Calculated properties

1. palladium(II) selenide [F4̄3m, #216]: PET-OMAD-S (machine-learned potential) ΔH_f -0.09 eV atom⁻¹
2. LaYAl₂O₆ [Imm2, #44]: DFT-PBE average volume per atom 10.8 Å³/atom